Calculated properties

Ba2ZnSc(BO3)3 in P-1 by DFT-r2SCAN => bulk/shear modulus ratio 2.03, longitudinal sound velocity 5.51 km s⁻¹, transverse acoustic velocity 3.01 km s⁻¹, Debye velocity 3.35 km s⁻¹, Debye temp. 425 K, κ_min 1.2 W/m-K
LaPd4In2Al in R-3m by DFT-r2SCAN (remark: metallic, and in good metals electrons carry most of the heat) => bulk/shear modulus ratio 3.37, longitudinal sound velocity 4.03 km s⁻¹, transverse acoustic velocity 1.86 km s⁻¹, Debye velocity 2.09 km s⁻¹, Debye temp. 232 K, κ_min 0.60 W/m-K
C4H18B12 in C2/c by r2SCAN+rVV10 => bulk/shear modulus ratio 2.18, longitudinal sound velocity 3.55 km s⁻¹, transverse acoustic velocity 1.89 km s⁻¹, Debye velocity 2.12 km s⁻¹, Debye temp. 310 K, κ_min 0.99 W/m-K
CaLaPd4 in F-43m by DFT-r2SCAN (remark: metallic, and in good metals electrons carry most of the heat) => bulk/shear modulus ratio 3.03, longitudinal sound velocity 4.26 km s⁻¹, transverse acoustic velocity 2.04 km s⁻¹, Debye velocity 2.29 km s⁻¹, Debye temp. 254 K, κ_min 0.64 W/m-K
TmNi2P2 in I4/mmm by DFT-r2SCAN (remark: metallic, and in good metals electrons carry most of the heat) => bulk/shear modulus ratio 1.79, longitudinal sound velocity 5.80 km s⁻¹, transverse acoustic velocity 3.28 km s⁻¹, Debye velocity 3.65 km s⁻¹, Debye temp. 456 K, κ_min 1.2 W/m-K
Ag2MgF8 in P2_1/c by DFT-r2SCAN => bulk/shear modulus ratio 1.81, longitudinal sound velocity 3.59 km s⁻¹, transverse acoustic velocity 2.03 km s⁻¹, Debye velocity 2.25 km s⁻¹, Debye temp. 283 K, κ_min 0.76 W/m-K
Sr2BiCu3O6 in P4/mmm by DFT-r2SCAN => bulk/shear modulus ratio 2.67, longitudinal sound velocity 5.17 km s⁻¹, transverse acoustic velocity 2.58 km s⁻¹, Debye velocity 2.90 km s⁻¹, Debye temp. 357 K, κ_min 0.98 W/m-K
PrRhSn in P-62m by DFT-r2SCAN (remark: metallic, and in good metals electrons carry most of the heat) => bulk/shear modulus ratio 3.05, longitudinal sound velocity 4.12 km s⁻¹, transverse acoustic velocity 1.97 km s⁻¹, Debye velocity 2.21 km s⁻¹, Debye temp. 233 K, κ_min 0.56 W/m-K
zinc metagermanate ilmenite by DFT-r2SCAN => bulk/shear modulus ratio 3.12, longitudinal sound velocity 6.67 km s⁻¹, transverse acoustic velocity 3.16 km s⁻¹, Debye velocity 3.56 km s⁻¹, Debye temp. 494 K, κ_min 1.6 W/m-K
La2RhPdAs2O2 in P-4m2 by DFT-r2SCAN (remark: metallic, and in good metals electrons carry most of the heat) => bulk/shear modulus ratio 2.33, longitudinal sound velocity 4.43 km s⁻¹, transverse acoustic velocity 2.32 km s⁻¹, Debye velocity 2.59 km s⁻¹, Debye temp. 291 K, κ_min 0.72 W/m-K
YIrGa4 in Cmcm by DFT-r2SCAN (remark: metallic, and in good metals electrons carry most of the heat) => bulk/shear modulus ratio 2.27, longitudinal sound velocity 4.37 km s⁻¹, transverse acoustic velocity 2.30 km s⁻¹, Debye velocity 2.57 km s⁻¹, Debye temp. 293 K, κ_min 0.73 W/m-K
CuGa2AsSe2 in Cmc2_1 by DFT-r2SCAN => bulk/shear modulus ratio 1.99, longitudinal sound velocity 4.45 km s⁻¹, transverse acoustic velocity 2.44 km s⁻¹, Debye velocity 2.73 km s⁻¹, Debye temp. 287 K, κ_min 0.65 W/m-K